Simulation summary

r2SCAN gives Ag self-diffusion along the Σ5 (210)[001] symmetric tilt grain boundary in fcc Ag (remark: this method missed its lab check) a vacancy formation energy of Ag of 0.24 eV and a silver self-interstitial formation energy of 0.31 eV.